Computed values

compound  symmetry  system  theory  remark  binding energy to the dislocation (positive if they attract, charge 0) [eV]
hexagonal SiC  P63mc, #186  substitutional Si on the C site at the C-core vacancy-type Frank partial, 4H, 1/4[0001] Burgers vector, ⟨11-20⟩ line, (0001) fault, lowest core configuration found, one defect per 12.3 Å of dislocation line  dielectric-dependent r2SCAN hybrid on r2SCAN geometries  the same calculation in r2SCAN missed its lab check in Si  4.41